First-principles data

compound & space group & case & functional & ρ(300 K) for 8 nm × 8 nm wire (r2SCAN, SOC-corrected where applicable) [micro-ohm cm] \\
\hline
Cu$_{6}$Zn$_{2}$Al & Immm & spin-orbit: if heavy & DFT (r2SCAN) & 11.2 \\
Sc$_{3}$AlB$_{8}$ & P6/mmm & spin-orbit: if heavy & DFT (r2SCAN) & 34.8 \\
ordered FeGe$_{0.25}$Si$_{0.75}$ & Im$\bar{3}$m & spin-orbit: if heavy & DFT (r2SCAN) & 54.1 \\
MgZr$_{3}$C & Pm$\bar{3}$m & spin-orbit: if heavy & DFT (r2SCAN) & 57.8 \\